First-principles data

DFT-LDA gives TaLi7As4 (C2/c) a mean electron mass of 0.73 m_e.
WC predicts that Sc2AlN3 (P-3m1) has a mean electron mass of 0.29 m_e.
GGA-PBE gives CuAgBr2 (R3m) (+1.5% axial strain in the [0001] direction) a mean electron mass of 0.14 m_e.
GLLB-SC predicts that Cd6S5Se (P3m1) ((10-10) plane strained biaxially by +1.6%, remaining dimensions unchanged) has a mean electron mass of 0.16 m_e.